Simulation summary

Crystal & Symmetry & Case & Method & Remark & Result \\
\hline
CaPtSi & P2$_{1}$3 & r2SCAN-relaxed structure & PBEsol & - & Sharvin conductance per unit area through the (001) plane 0.189 ×10¹⁵ S/m²; Sharvin conductance per unit area through the (110) plane 0.204 ×10¹⁵ S/m²; Sharvin conductance per unit area through the (111) plane 0.212 ×10¹⁵ S/m² \\
gas-phase reaction InCl3(NCMe) → InCl3 + MeCN & - & NCMe: acetonitrile & a collision-limit estimate on PBE0-D3(BJ) & not checked against measurements & upper-bound log10 k(p→∞) at 200 °C, with k in s⁻¹ 7.4; upper-bound log10 k(p→∞) at 300 °C, with k in s⁻¹ 9.0; upper-bound log10 k(p→∞) at 400 °C, with k in s⁻¹ 10.2 \\
sphalerite-type AlN with Zn and Mo occupying 6.25% and 2.08% of the cation sublattice, respectively & - & zero stress, one Al$_{44}$Zn$_{3}$MoN$_{48}$ special quasirandom structure (SQS) & r²SCAN+rVV10 & - & effective coordination of Al atoms 4.0; mean bond length at Al sites 1.890 Å; effective coordination of Zn atoms 3.8; mean bond length at Zn sites 2.011 Å; effective coordination of Mo atoms 4.0; mean bond length at Mo sites 1.860 Å \\
InGaZnO$_{4}$ & P2/m & substitutional Sn impurity at the Ga site paired with an O-site vacancy, Ga and Zn ordered in rows, charge +1, on the O site with 2 Ga at 1.88 to 2.15 Å and 2 Zn at 1.97 Å, atom: Zn with 4 O at 1.96 to 2.23 Å, 2.0 Å from the defect & PBEsol ΔSCF on r²SCAN geometries & such values missed their lab check, which had only other elements & Zn 2p BE shift vs. pristine crystal 0.73 eV \\
Si–O bond cleavage in Si(OH)$_{3}$-OSiF$_{3}$ (a cluster model of SiO$_{2}$) by OH⁻ in aqueous solution & - & 3 additional explicit H₂O, etchant at 1 mol L⁻¹, alternative pathway (associative) rather than the lowest found & ωB97M-V/SMD//B3LYP-D4 & this method missed its lab check & Δ‡G at 25 °C (greatest increase from the reactants or any preceding local minimum) 61.7 kJ/mol \\
bond scission in CCCC* to give CCC* and C* on the RhSi(011) slab terminated by Si atoms (structure type MnP, bulk cell with b < a < c) & - & - & rev-vdW-DF2 & - & breaking C–C bond length in the transition state 2.24 Å; ν$_{imag}$ of the transition state (magnitude, slab frozen) 192 1/cm; net adsorbate charge at the transition state from Bader analysis -3.07 e; zero-point energy contribution to the forward activation barrier -0.06 eV \\
gaseous CF3OCF3⁻ & - & doublet, in loosely held pieces, anion of: bis(trifluoromethyl) ether & ωB97X-D3(BJ) & - & minimum Hirshfeld charge on a single F atom -0.21 e; Hirshfeld charge of the most positive fluorine atom -0.10 e; minimum Hirshfeld charge on a single C atom 0.16 e; Hirshfeld charge of the most positive carbon atom 0.18 e; q$_{Hirshfeld}$(O) -0.43 e; lowest Hirshfeld atomic spin density among the F atoms 0.00 \\
bare TiN(100) & - & full inhibitor layer of acetylacetone (enol) (bound by Hacac → C5H7O2* + ½ H2), 1.78 nm² cell, 3.4 molecules per nm² & RPBE//r²SCAN+rVV10 & r2SCAN+rVV10 missed its lab check on layers' densities and losses; its electronic state is in doubt & total reaction energy of the layer divided by its number of molecules -0.44 eV; re-adsorption reaction energy of the least strongly bound molecule 0.60 eV \\
SiHF$_{3}$* dissociation to SiHF$_{2}$* + F* at the (0001) surface of ruthenium & - & - & r²SCAN+rVV10//rev-vdW-DF2 & the same calculation in rev-vdW-DF2 missed its lab check; the path may rise further; it probably has a faster way to split; only an estimate, as no saddle converged & transition-state energy relative to the adsorbed reactant 0.56 eV; apparent activation barrier, referenced to the gas-phase reactant 0.23 eV \\
cyclic fragment cyclo[CH(SiCl$_{3}$)CHCHCHCH] on Ru/Si-terminated RuSi(110) with CsCl-type structure & - & - & detailed balance with unit sticking on optB88-vdW//rev-vdW-DF2 & the same calculation in rev-vdW-DF2 missed its lab check on binding energies & lg(k$_{des}$/s⁻¹) at T = 200 °C 5.3; lg(k$_{des}$/s⁻¹) at T = 300 °C 7.7; lg(k$_{des}$/s⁻¹) at T = 400 °C 9.3 \\
Ge & - & interstitial Cu, +1 charge state, 1 × 10²⁰ defects per cm³, excluding phonon scattering by free carriers & HSE06 (partly with r²SCAN force constants) + T-matrix and Boltzmann transport & the same calculation in r2SCAN missed its lab check on dopants that give free carriers; rough, as an atom is too loosely held to be harmonic; rough, as it relaxed to another structure than r2SCAN's; that move may be an artifact of one k-point & phonon thermal conductivity at room temperature including only the defect's force-constant perturbation and not its mass 46.9 W/(m·K) \\
gaseous Ge(OH)⁻ & - & triplet, anion of: hydroxogermanium & r²SCAN-D4//ωB97X-D3(BJ) & the singlet is spin-contaminated, so the true gap is probably about twice this & electronic energy of the singlet state with respect to the triplet state 0.17 eV \\